First-principles data

Bi₂RuFeO₆ (R3, rhombohedral), (0001) in-plane biaxial strain of -4.5% by SevenNet-l3i5 (machine-learned potential) → elastic strain energy 31.60 meV per atom, average in-plane normal stress (+ tensile, − compressive) -8.835 GPa
Ba₂SeS (P4/mmm, tetragonal), (001) in-plane biaxial strain of +1.2% by MACE-MPA-0+D3(BJ) (machine-learned potential) → elastic strain energy 3.207 meV per atom, average in-plane normal stress (+ tensile, − compressive) 1.206 GPa